DFT results

WC gives Zr3C2Si (P63/mmc) a density of states within about 0.4 eV of the Fermi energy of 0.279 states/eV per atom.
SCAN predicts that Ti2AgAl3 (P2/m) has a density of states within about 0.4 eV of the Fermi energy of 0.472 states/eV per atom.
DFT-r2SCAN gives tetragonal CaY2Pt3 (P4/mmm, No. 123) a density of states within about 0.4 eV of the Fermi energy of 0.445 states/eV per atom and a highest zone-center phonon frequency of the computed cell of 215.7 cm⁻¹.
DFT (LDA) gives tetragonal CdHgTl2Cl2 (P-4m2, No. 115) (remark: doubtful) a density of states within about 0.4 eV of the Fermi energy of 0.086 states/eV per atom.
optB88-vdW gives ScHfGe4 (Pm) a density of states within about 0.4 eV of the Fermi energy of 0.326 states/eV per atom.
optB86b-vdW gives orthorhombic Sr2Pd2FeRuGe4 (C222, No. 21) a density of states within about 0.4 eV of the Fermi energy of 0.555 states/eV per atom.
DFT (LDA) predicts that monoclinic Hf2ZrTi3N6 (C2/m, No. 12) (+1.6% axial strain in the [100] direction) has a density of states within about 0.4 eV of the Fermi energy of 0.397 states/eV per atom, a total energy per atom referenced to zero strain of 3.241 meV per atom and a uniaxial stress (+ tensile, − compressive) of 6.374 GPa.
OFR2 gives monoclinic Al2SnGeSe3S (Cm, No. 8) a density of states within about 0.4 eV of the Fermi energy of 0.274 states/eV per atom.
optPBE-vdW predicts that Cd3N2 (C2/m) has a density of states within about 0.4 eV of the Fermi energy of 0.092 states/eV per atom.
HISS+SOC gives orthorhombic La3Y3Zn3AlGa2 (Imm2, No. 44) a density of states within about 0.4 eV of the Fermi energy of 0.535 states/eV per atom.
TM predicts that hexagonal NbC (P-62m, No. 189) has a density of states within about 0.4 eV of the Fermi energy of 0.607 states/eV per atom.
DFT-r2SCAN predicts that orthorhombic Ca2Mg2Au4AlGa (C222, No. 21) has a density of states within about 0.4 eV of the Fermi energy of 0.437 states/eV per atom, a highest zone-center phonon frequency of the computed cell of 319.1 cm⁻¹ and a CaMgAu2Al–CaMgAu2Ga mixing energy (I-4m2 endmembers as reference) of -0.618 meV per atom.
HISS predicts that InGaY4Sb6 (Cm) has a density of states within about 0.4 eV of the Fermi energy of 0.119 states/eV per atom.
WC predicts that cubic MgInGa4Se8 (F-43m, No. 216) has a density of states within about 0.4 eV of the Fermi energy of 0.195 states/eV per atom.
HSE12s gives tetragonal Sc8Zr2ZnHg (I4/mmm, No. 139) (+2% axial strain in the [110] direction) a density of states within about 0.4 eV of the Fermi energy of 1.024 states/eV per atom, a total energy per atom referenced to zero strain of 2.417 meV per atom and a uniaxial stress (+ tensile, − compressive) of 1.657 GPa.
DFT (LDA) predicts that L10 MnPd has a density of states within about 0.4 eV of the Fermi energy of 0.646 states/eV per atom and a maximum atom-resolved spin moment of 3.472 Bohr magnetons. Experimentally, MnPd (CuAuI type, P4/mmm) has an ordered moment of 4.4 μB (for Mn, 298 K, neutron diffraction).
LAK predicts that Y3GaSe2 (C2/m) has a density of states within about 0.4 eV of the Fermi energy of 0.229 states/eV per atom.
HSE12+SOC gives BaRu2P2 (Fmmm) a density of states within about 0.4 eV of the Fermi energy of 0.213 states/eV per atom.
DFT-r2SCAN predicts that MnVCo6Si4 (C2/m) has a density of states within about 0.4 eV of the Fermi energy of 0.298 states/eV per atom, an electron spin polarization in an energy window around EF of 90.55 % and a maximum atom-resolved spin moment of 3.410 Bohr magnetons.
vdW-DF3-opt1 gives Y2PS (C2/m) a density of states within about 0.4 eV of the Fermi energy of 0.330 states/eV per atom.
HISS predicts that tetragonal LaRuGe (P4/nmm, No. 129) has a density of states within about 0.4 eV of the Fermi energy of 0.568 states/eV per atom.
r²SCAN+rVV10 predicts that trigonal Ti3TeSe5 (P31m, No. 157) has a density of states within about 0.4 eV of the Fermi energy of 0.334 states/eV per atom and a TiTe2–TiSe2 mixing energy (P-3m1 endmembers as reference) of 4.386 meV per atom.
DFT-PBEsol gives TaNb5N6 (R32) a density of states within about 0.4 eV of the Fermi energy of 0.145 states/eV per atom, a Voigt–Reuss–Hill shear modulus of 231.2 GPa, a Hill-averaged Young's modulus of 566.0 GPa, a C11 of 611.1 GPa, a C12 of 223.6 GPa and a C13 of 150.5 GPa.
DFT (LDA) gives W2AlGaS8 (Cm) a density of states within about 0.4 eV of the Fermi energy of 0.210 states/eV per atom.
r²SCAN+D3(BJ) gives trigonal Y3AsS2 (P-3m1, No. 164) a density of states within about 0.4 eV of the Fermi energy of 0.360 states/eV per atom.
GFN1-xTB (tight binding) predicts that trigonal SnPt4S3Se7 (P3m1, No. 156) has a density of states within about 0.4 eV of the Fermi energy of 0.462 states/eV per atom.
HSE12s gives YAuCuIn (Imm2) a density of states within about 0.4 eV of the Fermi energy of 0.298 states/eV per atom.
optPBE-vdW gives orthorhombic TiPtNiZn (F222, No. 22) (remark: doubtful: the average over energy may be far from the value at the Fermi level itself, and can even change the other way) a density of states within about 0.4 eV of the Fermi energy of 0.717 states/eV per atom.
AM05 gives Hf2Ta3MoC6 (P-3m1) a density of states within about 0.4 eV of the Fermi energy of 0.333 states/eV per atom.
DFT-r2SCAN predicts that orthorhombic Ta2Pd3 (Fmmm, No. 69) has a density of states within about 0.4 eV of the Fermi energy of 0.653 states/eV per atom.
DFT-PBEsol gives orthorhombic MnRhPtAu (Pmmm, No. 47) a density of states within about 0.4 eV of the Fermi energy of 0.957 states/eV per atom, a Voigt–Reuss–Hill shear modulus of 85.56 GPa, a Hill-averaged Young's modulus of 226.4 GPa, a highest zone-center phonon frequency of the computed cell of 220.0 cm⁻¹, a maximum atom-resolved spin moment of 3.713 Bohr magnetons and a νH of 0.323.
DFT-r2SCAN gives Mn2NiPt9 (P-3m1) (+1.6% biaxial strain in the (0001) plane) a density of states within about 0.4 eV of the Fermi energy of 0.829 states/eV per atom, an electron spin polarization in an energy window around EF of -9.72 %, a maximum atom-resolved spin moment of 4.163 Bohr magnetons, a total energy per atom referenced to zero strain of 8.958 meV per atom and an average in-plane normal stress (+ tensile, − compressive) of 5.715 GPa.